{"formula": "cubic Rb2KGaF6", "xc": "SevenNet-l3i5 (machine-learned potential)", "formation energy [eV atom⁻¹]": -2.87}
{"formula": "ordered Mg0.2Hg0.8O", "sg": "I-4", "xc": "DFT-PBEsol", "formation energy [eV atom⁻¹]": -0.69}
{"formula": "La2IrAg", "sg": "R3m", "xc": "PET-OMat-S (machine-learned potential)", "formation energy [eV atom⁻¹]": -0.53}
{"formula": "Ge5SnS5Te", "sg": "P3m1", "xc": "MACE-MPA-0 (machine-learned potential)", "remark": "doubtful: it relaxed to a cell whose proportions differ from the given one's by over 8%", "formation energy [eV atom⁻¹]": -0.17}
{"formula": "MnCo4Ga3", "sg": "R-3m", "xc": "SevenNet-0 (machine-learned potential)", "formation energy [eV atom⁻¹]": -0.27}
{"formula": "Fe3CoNi2", "sg": "Pmmm", "xc": "optPBE-vdW", "formation energy [eV atom⁻¹]": -0.02}
{"formula": "Y2ZnGeO6", "sg": "R3", "xc": "DFT-r2SCAN", "formation energy [eV atom⁻¹]": -2.80}
{"formula": "ordered CdS0.25Se0.25Te0.5", "sg": "P-42m", "xc": "PBEsol+D3", "formation energy [eV atom⁻¹]": -0.41}